Ti2CrIr2PdAl2 [P-4m2] was studied in r²SCAN, where its absorption of a small sphere in water (400 to 700 nm) equals 10 μm²/μm³ and its absorption of a small sphere in water (700 to 1350 nm) equals 5.5 μm²/μm³.

Within r2SCAN+rVV10, Rb2Li2NpTe4 [C2/m] is found to have a mean Bader charge (Rb) of 0.79 e, a mean Bader charge (Li) of 0.87 e, a mean Bader charge (Np) of 1.73 e and a mean Bader charge (Te) of -1.26 e.

Within r2SCAN+rVV10, triclinic C₁₈H₁₂O₁₄Yb₂ [P1̄] is found to have a distance to the next valence band of its spin of 0.17 eV.

monoclinic AgMnBrCl₆ [C2] was studied in r2SCAN+U+rVV10, where its mean Bader charge (Ag) equals 0.85 e, its mean Bader charge (Mn) equals 1.59 e, its mean Bader charge (Br) equals 0.22 e and its mean Bader charge (Cl) equals -0.44 e.

tetragonal Ba₂Au₄In₂Al intermetallic [I4/mmm] was studied in r²SCAN, where its quadrupole coupling size (In) equals 2.61 MHz, its highest NQR line (In) equals 0.436 MHz, its field gradient Vzz (Al) equals 3.64 ×10²¹ V/m², its field gradient's asymmetry (Al) equals 0.00, its quadrupole coupling size (Al) equals 12.9 MHz and its highest NQR line (Al) equals 3.88 MHz.

monoclinic niobium nickel sulfide Nb₂NiS₄ [C2/m] was studied in HSE06, where its theoretical band gap equals 0.0 eV.

Within HSE06, orthorhombic lanthanum yttrium telluride LaYTe₆ [Amm2] is found to have a theoretical band gap with spin-orbit coupling of 0.00 eV.

Within r2SCAN shifted to the HSE06 gap, Ba7SiO4(BO3)3Br [P63mc] is found to have a refractive index at long wavelengths of 1.80, an electronic permittivity of 3.23, a refractive index at 589 nm of 1.82, a birefringence at long wavelengths of 0.025, a birefringence at 589 nm of 0.027 and a Abbe number of 50.